Simulation summary

r²SCAN run on MgZn₃Zr₄Rh₄ (space group I4mm), -2.4% uniaxial strain along [001], other dimensions held finished: lowest optical phonon at the zone centre (negative if imaginary) = 55.16 cm⁻¹
r2SCAN+D3(BJ) run on SnPt₃Se₈ (space group C2/m) finished: lowest optical phonon at the zone centre (negative if imaginary) = 25.76 cm⁻¹
PET-OMat-S (machine-learned potential) run on Ti₄SiC₂S (space group P-6m2) finished: lowest optical phonon at the zone centre (negative if imaginary) = 131.2 cm⁻¹
HSE06 run on Au₂AgAl (space group C2/m), on the lattice of Au2AgZn finished: lowest optical phonon at the zone centre (negative if imaginary) = 76.63 cm⁻¹
HSE06 run on Y4AsBiSb2 (space group Cmmm), -2.4% biaxial strain in the (001) plane finished: lowest optical phonon at the zone centre (negative if imaginary) = 64.41 cm⁻¹
SevenNet-l3i5 (machine-learned potential) run on HfPt4 (space group I4/m) finished: lowest optical phonon at the zone centre (negative if imaginary) = 90.85 cm⁻¹
r²SCAN run on Be₂CuAlTe₄ (space group I-42m), at 4.5 GPa finished: lowest optical phonon at the zone centre (negative if imaginary) = 76.63 cm⁻¹, mean electronic relative permittivity = 7.744, long-wavelength refractive index (mean over directions) = 2.783
HSE12s run on IrPdCuGa (space group F-43m), at 10 GPa finished: lowest optical phonon at the zone centre (negative if imaginary) = 171.7 cm⁻¹
PET-OMat-S+D3(BJ) (machine-learned potential) run on O (space group Cmcm) finished: lowest optical phonon at the zone centre (negative if imaginary) = 67.61 cm⁻¹
r2SCAN+D3(BJ) run on Ca₂IrNi (space group R3m) finished: lowest optical phonon at the zone centre (negative if imaginary) = 129.1 cm⁻¹
r²SCAN run on Hg₄OTe₃ (space group P3m1) finished: lowest optical phonon at the zone centre (negative if imaginary) = -140.9 cm⁻¹
r²SCAN run on In₇NP₆ (space group R3m) finished: lowest optical phonon at the zone centre (negative if imaginary) = 30.52 cm⁻¹
PBEsol run on CsZn₄BiAs₂ (space group P4/mmm) finished: lowest optical phonon at the zone centre (negative if imaginary) = -36.26 cm⁻¹
r²SCAN run on ScNi₄Au (space group F-43m), +3.6% uniaxial strain along [111] finished: lowest optical phonon at the zone centre (negative if imaginary) = 103.4 cm⁻¹
r2SCAN+D3(BJ) run on CO₂ (space group P4₂/mnm), at 2 GPa finished: lowest optical phonon at the zone centre (negative if imaginary) = 129.1 cm⁻¹
PBEsol run on Zn4SSe2Te (space group I-42m), -2% uniaxial strain along [001] finished: lowest optical phonon at the zone centre (negative if imaginary) = 66.11 cm⁻¹